First-principles data

Ag4Hg2Sn2SeS7 (P1)
functional: MS-PBEl
remark: doubtful: it includes the strain energy of another functional's geometry
ΔH_mix relative to Ag2HgSnSe4 (Pmn21) and Ag2HgSnS4 (Pmn21): -0.437 meV atom⁻¹

ordered Ag2HgSnSe1.5S2.5 (No. 1)
functional: MS-PBEl
remark: doubtful: it includes the strain energy of another functional's geometry
ΔH_mix relative to Ag2HgSnSe4 (Pmn21) and Ag2HgSnS4 (Pmn21): 1.300 meV atom⁻¹

Ag4Hg2Sn2Se7S (Pm)
functional: r²SCAN
ΔH_mix relative to Ag2HgSnSe4 (Pmn21) and Ag2HgSnS4 (Pmn21): 0.117 meV atom⁻¹